Computed values

[DD-PBE0 on HSE06 geometries] c-Si, Te_{Si}, charge +1, spin 1/2, about Td symmetry, nucleus: Si with 4 Si at 2.36 Å, 5.91 Å from the atom with the most spin, mean of 12 alike (remark: probably depends on the cell's size; sensitive to the k-mesh; rough, as it's sensitive to the k-mesh; the isotropic part lacks core polarization): Fermi-contact hyperfine coupling a for silicon-29 = -4.75 MHz, anisotropic part b of the silicon-29 hyperfine interaction (where A∥ = a + 2b) = -0.15 MHz